DFT results

Q: What does r2SCAN give for Sc4S3 [No. 166]?
A: The formation energy is -1.8 eV/atom.

Q: What does HSE06, on the structure from r²SCAN+rVV10, of the electrons alone, at long wavelengths give for antifluorite dipotassium oxide?
A: The birefringence in HSE06 is 0.000 and the refractive index in HSE06 is 1.649.